compound	space group	system	method	result	experiment
alpha-Zn₃P₂	#137	Te_Zn (site 2 of 3), 1 in 24	HSE	calculated widest gap in the density of states around E_F 0.914 eV; calculated energy separation between the highest filled and lowest empty states 0.914 eV	undoped Zn3P2 (P42/nmc): band gap 1.5 eV (300 K, direct)
TiNiAg (110) surface	#107	8.9 Å film	r²SCAN	DOS near E_F (about ±0.2 eV) 0.521 states/eV per atom	-